First-principles data

Formula & Symmetry & Method & Calculated blueshift of the absorption onset from the bandgap [eV] & Lowest photon energy with direct absorption coefficient α$_{dir}$ ≥ 10 μm⁻¹ [eV] & Linear absorption coefficient (direct transitions, 589 nm) [per μm] & Ideal solar cell efficiency for a 0.5 μm thick absorber with direct absorption only [%] \\
\hline
Zr$_{2}$EuRaO$_{6}$ & P4/mmm & r2SCAN shifted to the HSE06 gap & 0.03 & 6.22 & 0.00 & 14.8 \\